formula, space group, theory, smallest HSE06 direct gap between the first and second conduction bands near the band edge (up to 5 eV) [eV]
Ga2TaSbO8, P2/c, HSE06, 0.00
LaAuO2, R-3m, HSE06, 2.34